Computed values

Crystal	Case	Method	Remark	Bader charge on the attacked Ca atom [e]	Bader charge q(O) of the leaving atom [e]	net Bader charge on the reacting molecule's N [e]	AIM charge on the hydrogen atom being transferred [e]
a-CaMgSi2O6	reaction Ca-O + NH3 → Ca-NH2 + H-O of one molecule with one Ca-O bond, at one 2.31 Å bond picked for a low transition state and for a low product, with the attacked Ca bonded to 6 O, and the leaving O to 1 Si and 2 Ca at angles of 108° and 132° to the bond, in the product	r2SCAN+rVV10	a learned potential made the glass; other bonds change too; the attacked bond doesn't fully break	1.63	-1.53	-1.46	0.66